Calculated properties

CoMoN2 in R3m by r2SCAN -> net magnetic moment μ 0.00 μB per atom
CsLiHfSe3 in Cmcm by r2SCAN+rVV10 -> frequency of the most intense infrared-active mode 87 cm^-1, integrated intensity of the strongest infrared band 627 km/mol per formula unit, ΣI_IR/V (all modes) 10.79 km/mol per Å³, relative contribution of the strongest band to the total infrared intensity 36 %, highest Γ-point phonon frequency without LO–TO splitting 457 cm^-1
rutile nickel fluoride by r2SCAN+U -> α_V/3 (r2SCAN+U, full QHA, 300 K) 7.9 ppm/K, degree of cancellation of the positive thermal expansivity contribution by negative-γ phonon modes at T = 300 K (Hubbard-corrected r2SCAN) 12 %; vs observed: linear thermal expansion coefficient = 7.2 10⁻⁶/K (rutile, in the basal plane, 298 K)
BaBiLi in P63/mmc by r2SCAN+rVV10 -> net magnetic moment μ 0.00 μB per atom
CuLiMg2N2 in R3m by r2SCAN -> mean atomic volume 10.8 Å3/atom
IrPt3Sr4 in P-3m1 by r2SCAN+rVV10 -> volumetric mass density 8.65 g cm⁻³, ΔE vs. competing phases 81 meV per atom, cohesion energy 4.86 eV per atom, DOS at the Fermi level 0.51 per eV per atom
Al3BeMg3Si2 in P-62m by r2SCAN -> electron-phonon resistivity at 300 K 17.6 μΩ cm
BaBr8Ca7F8 in Pmm2 by DD-r2SCANH with spin-orbit coupling -> calculated energy band gap 7.27 eV